Calculated properties

formula; symmetry; theory; D(E) averaged from about 0.4 eV below to about 0.4 eV above EF [states/eV per atom]
GeHf₃Si₂Ti₃; P31m; hybrid DFT (HSE06); 0.419